We ran PBEsol on MgC2 (space group P6/mmm) (same cell size and shape as MgB2) and found that its density of states within about 0.2 eV of the Fermi level is 0.423 states/eV per atom and its mean Fermi velocity is 7.602 10⁵ m/s.
We ran WC on infinite-layer CaCuO2 and found that its density of states within about 0.2 eV of the Fermi level is 0.177 states/eV per atom and its mean Fermi velocity is 6.672 10⁵ m/s.
We ran TM on Ga2AlAsBi2 (space group P3m1) and found that its density of states within about 0.2 eV of the Fermi level is 0.077 states/eV per atom.
We ran LDA on HfZr3N4 (space group Pmmm) and found that its density of states within about 0.2 eV of the Fermi level is 0.308 states/eV per atom.
We ran r2SCAN+rVV10 on Co4Ni (space group Immm) and found that its density of states within about 0.2 eV of the Fermi level is 0.861 states/eV per atom, its spin polarisation near the Fermi level is -68.20 % and its largest spin moment on one atom is 1.959 μB.
We ran r²SCAN on Ge9C (space group R3m) (-0.8% strain applied along the [0001] axis) and found that its density of states within about 0.2 eV of the Fermi level is 0.064 states/eV per atom, its energy relative to the unstrained cell is 0.744 meV/atom and its uniaxial stress, positive in tension is -1.433 GPa.
When HfCu (space group P4/nmm) (same cell size and shape as HfPd) is calculated with HSE06, the density of states within about 0.2 eV of the Fermi level is 0.438 states/eV per atom and the mean Fermi velocity is 5.076 10⁵ m/s.
We ran HSE06 on Hf2TaCu (space group P4/mmm) and found that its density of states within about 0.2 eV of the Fermi level is 0.718 states/eV per atom and its mean Fermi velocity is 3.973 10⁵ m/s.
We ran r²SCAN on WMoNiAl (space group F-43m) (remark: doubtful: a missing or small moment may come from starting with too little spin, or none) and found that its density of states within about 0.2 eV of the Fermi level is 0.778 states/eV per atom and its mean Fermi velocity is 3.245 10⁵ m/s.
When La3AuN3 (space group P4/mmm) is calculated with HSE06, the density of states within about 0.2 eV of the Fermi level is 0.220 states/eV per atom.
We ran WC on Cu3Ni3Sn2 (space group Fmmm) (+3% biaxial strain parallel to (100), zero out-of-plane strain) and found that its density of states within about 0.2 eV of the Fermi level is 0.611 states/eV per atom.
When PtRh2Al4 (space group Cmmm) is calculated with LDA, the density of states within about 0.2 eV of the Fermi level is 0.336 states/eV per atom.
When TaTi3Sb2P2 (space group P3m1) (on the lattice of ZrTi3Sb2P2) is calculated with MS-B86bl, the density of states within about 0.2 eV of the Fermi level is 0.429 states/eV per atom.
When SrNi2Cd (space group R-3m) is calculated with PBEsol, the density of states within about 0.2 eV of the Fermi level is 0.577 states/eV per atom, the shear modulus (Hill average) is 25.59 GPa, the Young's modulus (Hill average) is 67.53 GPa, the elastic constant C11 is 146.2 GPa, the elastic constant C12 is 80.29 GPa and the elastic constant C13 is 18.59 GPa.
We ran HSE06 on BaZnInSn (space group R3m) and found that its density of states within about 0.2 eV of the Fermi level is 0.395 states/eV per atom and its mean Fermi velocity is 5.924 10⁵ m/s.
When Nb2ZnCl6 (space group C2/m) (same cell size and shape as Nb2CdCl6) is calculated with rVV10, the density of states within about 0.2 eV of the Fermi level is 0.295 states/eV per atom.
When MgZrCu4 (space group F-43m) is calculated with r2SCAN+SOC, the density of states within about 0.2 eV of the Fermi level is 0.404 states/eV per atom.
We ran SOGGA11 on V2AuCu (space group P4mm) and found that its density of states within about 0.2 eV of the Fermi level is 1.416 states/eV per atom, its mean Fermi velocity is 1.971 10⁵ m/s, its Drude plasma energy (mean over directions) is 3.957 eV, its Drude plasma energy (in the basal plane) is 4.264 eV, its Drude plasma energy (along c) is 3.257 eV and its resistivity times mean free path, ρλ (mean over directions) is 8.434 10⁻¹⁶ Ω m².
When ordered Hf0.75Zr0.25N (space group Pmmm) is calculated with BLYP, the density of states within about 0.2 eV of the Fermi level is 0.328 states/eV per atom.
We ran PBEsol on Ta8Al (space group I4/mmm) (+1% biaxial strain in the (001) plane) and found that its density of states within about 0.2 eV of the Fermi level is 1.063 states/eV per atom, its energy relative to the unstrained cell is 2.203 meV/atom and its mean in-plane stress, positive in tension is 1.934 GPa.
We ran LDA on TaSiC2 (space group Pmn21) and found that its density of states within about 0.2 eV of the Fermi level is 0.387 states/eV per atom.
When Ni2AuGa (space group Cmmm) is calculated with LAK, the density of states within about 0.2 eV of the Fermi level is 0.526 states/eV per atom and the mean Fermi velocity is 4.322 10⁵ m/s.
When Ti3Cu2Al3 (space group P3m1) is calculated with HSE06, the density of states within about 0.2 eV of the Fermi level is 0.308 states/eV per atom, the spin polarisation near the Fermi level is -55.69 % and the largest spin moment on one atom is 1.207 μB.
We ran r²SCAN on HfTiNbN3 (space group I4mm) and found that its density of states within about 0.2 eV of the Fermi level is 0.339 states/eV per atom, its Drude plasma energy (mean over directions) is 7.141 eV, its Drude plasma energy (in the basal plane) is 8.644 eV, its Drude plasma energy (along c) is 1.880 eV, its resistivity times mean free path, ρλ (mean over directions) is 8.065 10⁻¹⁶ Ω m² and its resistivity times mean free path, ρλ (in the basal plane) is 5.550 10⁻¹⁶ Ω m².
When Cu2Te2S (space group C2/m) (+1.5% biaxial strain in the (001) plane) is calculated with r²SCAN, the density of states within about 0.2 eV of the Fermi level is 0.423 states/eV per atom, the energy relative to the unstrained cell is 1.701 meV/atom and the mean in-plane stress, positive in tension is 0.737 GPa.
We ran rVV10 on Ge2SSeTe2 (space group P3m1) (on the lattice of Hf2SSeTe2) and found that its density of states within about 0.2 eV of the Fermi level is 0.658 states/eV per atom.
We ran PBEsol on Mg2LaAg (space group F-43m) and found that its density of states within about 0.2 eV of the Fermi level is 0.506 states/eV per atom, its mean Fermi velocity is 3.499 10⁵ m/s, its shear modulus (Hill average) is 21.23 GPa, its Young's modulus (Hill average) is 55.94 GPa, its elastic constant C11 is 71.19 GPa and its elastic constant C12 is 41.00 GPa.
We ran HSE06+D3(BJ) on Mo2ReSSe5 (space group Cm) (-2.4% biaxial strain parallel to (001), zero out-of-plane strain) and found that its density of states within about 0.2 eV of the Fermi level is 0.260 states/eV per atom, its energy relative to the unstrained cell is 15.78 meV/atom and its mean in-plane stress, positive in tension is -6.321 GPa.
When Pd5Zn2Cu (space group I4/mmm) (same cell size and shape as Pd5Au2Cu) is calculated with vdW-DF-cx (remark: doubtful), the density of states within about 0.2 eV of the Fermi level is 0.735 states/eV per atom.
We ran AM05+U+SOC on Ce2AuZnSi2 (space group P-6m2) and found that its density of states within about 0.2 eV of the Fermi level is 2.944 states/eV per atom, its largest spin moment on one atom is 0.370 μB and its largest orbital moment on one atom, in size is 0.315 μB.
We ran WC on InGeSbTe3 (space group P3m1) (same cell size and shape as InGeGaTe3) and found that its density of states within about 0.2 eV of the Fermi level is 0.151 states/eV per atom.
We ran BLYP on GaGe5 (space group P-6m2) and found that its density of states within about 0.2 eV of the Fermi level is 0.459 states/eV per atom.